First-principles data

DFT (r2SCAN) gives a neutral vacant Sr site (VSr) in intermetallic SrPt4Ga2 (space group P42/mnm) (28-atom cell) an average nearest-neighbor outward relaxation at the defect site of -0.076 Å and a largest host-atom relaxation distance of 0.635 Å.

DFT (r2SCAN) gives a neutral W-on-Al antisite (WAl) in tungsten aluminum nitride (W5AlN6) (space group P3m1) (48-atom cell) an average nearest-neighbor outward relaxation at the defect site of 0.063 Å and a largest host-atom relaxation distance of 0.210 Å.

DFT (r2SCAN) gives a neutral Pd-on-Ni antisite in PdNi3GeSi3 (space group R3) (32-atom cell) an average nearest-neighbor outward relaxation at the defect site of 0.056 Å and a largest host-atom relaxation distance of 0.119 Å.

DFT (r2SCAN) gives a neutral vacant Cu site (VCu) in tantalum niobium copper silicide (TaNb4Cu4Si4) (space group I4/m) (26-atom cell) an average nearest-neighbor outward relaxation at the defect site of -0.029 Å and a largest host-atom relaxation distance of 0.136 Å.

DFT (r2SCAN) gives a neutral Ta-on-As antisite (next to 4 As, 4 Ta and 1 V) in TaVSi2As2 (space group P4mm) (24-atom cell) an average nearest-neighbor outward relaxation at the defect site of -0.007 Å and a largest host-atom relaxation distance of 0.092 Å.

DFT (r2SCAN) predicts that a neutral vacant Mg site (VMg) in intermetallic MgY2Cu2 (space group P4/mbm) (30-atom cell) has an average nearest-neighbor outward relaxation at the defect site of 0.029 Å and a largest host-atom relaxation distance of 0.158 Å.

DFT (r2SCAN) gives a neutral Mo-on-Al antisite (MoAl) in intermetallic Ti3MoAl2 (space group P-3m1) (54-atom cell) (remark: doubtful: a label or description may not fit the structure that was computed) an average nearest-neighbor outward relaxation at the defect site of -0.036 Å.

DFT (r2SCAN) gives a neutral Se vacancy (site 7 of 7) in MgZn6Se7 (space group R3m) (42-atom cell) an average nearest-neighbor outward relaxation at the defect site of -0.299 Å and a largest host-atom relaxation distance of 0.632 Å.